First-principles data

At the DFT (r2SCAN) level, substitutional beryllium on the aluminum site (Be(Al)) in Ti2AlN in P6_3/mmc, no. 194 (remark: not checked against measurements) shows a solution energy of Be relative to bulk Be and bulk Al of 1.29 eV. At the PBE0-D3(BJ) on r2SCAN+rVV10 geometries level, one H2 molecule in a-LaAlO3 (most stable location in one simulation box, center-to-nearest-atom distance in undisturbed glass: 2.4 Å, shortest contact: H···O 2.29 Å) (remark: not checked against measurements; a learned potential made the glass) shows a gas insertion energy E_ins (w.r.t. the free gas, negative for binding) of 0.05 eV. According to r2SCAN+rVV10 on r2SCAN geometries, amorphous SiOCN with 11% H and one added Sn atom (q = +1, midgap Fermi level, mean over the most stable site in each supercell) (remark: not checked against measurements; the glass is a bond-switching model) has a dissolution energy relative to bulk Sn of 2.10 eV and a solution energy relative to an isolated Sn atom of -1.28 eV. At the RPBE on rescaled r2SCAN geometries level, S bound to the C vacancy in dimolybdenum carbide (Mo2C) in Pbcn, no. 60 (S neighboring 6 Mo, incl. C vacancy formation, μ_S from H2S with H2 as product, μ_C from pure C) (remark: not checked against measurements) shows an energy of solution ΔE_sol (ZPE not included) of 2.39 eV and a solution energy including r2SCAN zero-point energy of 2.33 eV.